Calculated properties

MAX-phase GaV2N was studied in r²SCAN, where its magnetization M equals 0.00 Bohr magnetons per atom.

Within r²SCAN+rVV10, ZnLi2SiTe4 in I-42m is found to have a magnetization M of 0.00 Bohr magnetons per atom.

Within r²SCAN, ZnHf2N in P6_3/mmc is found to have a magnetization M of 0.00 Bohr magnetons per atom.

Within r²SCAN, Co7AgGe8Te8 in P1 (remark: the magnetic order is undecided) is found to have a magnetization M of 0.02 Bohr magnetons per atom.

PtAgTe4 in P2/m was studied in r²SCAN, where its magnetization M equals 0.00 Bohr magnetons per atom.

Ba24AgMo7O48 in P-1 was studied in r²SCAN (remark: the magnetic order is undecided), where its magnetization M equals 0.01 Bohr magnetons per atom.

SnGaCuSe4 in I-4 was studied in r²SCAN+rVV10, where its magnetization M equals 0.00 Bohr magnetons per atom.

AlMn8Zr2Hf in Cm was studied in r²SCAN (remark: the magnetic order is undecided), where its magnetization M equals 0.00 Bohr magnetons per atom.

Within r²SCAN+rVV10, InZnAsS in R3m is found to have a magnetization M of 0.00 Bohr magnetons per atom.

Within HSE, Ag16Zn8TiSi7Se32 in I-4 is found to have a magnetization M of 0.00 Bohr magnetons per atom.

Within r²SCAN, PtBaSb in P-6m2 is found to have a magnetization M of 0.00 Bohr magnetons per atom.

β-pyrochlore W2CsO6 was studied in r²SCAN, where its magnetization M equals 0.11 Bohr magnetons per atom.

Hf2BN in Cmcm was studied in GGA-PBEsol, where its magnetization M equals 0.00 Bohr magnetons per atom.

Within r²SCAN, GaAu in P2_1/m is found to have a magnetization M of 0.00 Bohr magnetons per atom.

CaNaSi4 in R3m was studied in r²SCAN, where its magnetization M equals 0.00 Bohr magnetons per atom.

Within HSE06+D3, CaSb4Te7 in P-3m1 is found to have a magnetization M of 0.00 Bohr magnetons per atom.

B3 magnesium selenide was studied in r²SCAN+rVV10, where its magnetization M equals 0.00 Bohr magnetons per atom.

Within r²SCAN+rVV10, NbNiOs in Cmcm is found to have a magnetization M of 0.00 Bohr magnetons per atom.

ZrSnO4 in I41/a was studied in r²SCAN+rVV10, where its magnetization M equals 0.00 Bohr magnetons per atom.

Within revTPSS, Ga2RhLa5 in Pbam is found to have a magnetization M of 0.00 Bohr magnetons per atom.

Within r²SCAN, Ni2Co3Y in P6/mmm is found to have a magnetization M of 0.96 Bohr magnetons per atom.

Nb4Ti3Sr2O18 in P2_1/c was studied in r²SCAN, where its magnetization M equals 0.00 Bohr magnetons per atom.

Within r²SCAN, Pt8Si2P in C2/m is found to have a magnetization M of 0.00 Bohr magnetons per atom.

SrCuGe3 in Cmmm was studied in r²SCAN, where its magnetization M equals 0.00 Bohr magnetons per atom.

Within r²SCAN, In3CuBi12O28 in C2 (remark: the magnetic order is undecided) is found to have a magnetization M of 0.05 Bohr magnetons per atom.

Within r²SCAN, Ir2Ba3O7 in I4/mmm (remark: the magnetic order is undecided) is found to have a magnetization M of 0.00 Bohr magnetons per atom.

InZn2PN4 in Pc was studied in r²SCAN, where its magnetization M equals 0.00 Bohr magnetons per atom.

Within r²SCAN, Bi2Ni2Nd in P4/nmm (remark: 4f moments left out) is found to have a magnetization M of 0.00 Bohr magnetons per atom.

Within r²SCAN, ScLaSb in I4/mmm is found to have a magnetization M of 0.60 Bohr magnetons per atom.

Ti2ReIn in Fm-3m was studied in r²SCAN, where its magnetization M equals 0.00 Bohr magnetons per atom.

Within r²SCAN, PaNaO3 in Pm-3m is found to have a magnetization M of 0.00 Bohr magnetons per atom.

Mg2CuZn in Cmcm was studied in r²SCAN, where its magnetization M equals 0.00 Bohr magnetons per atom.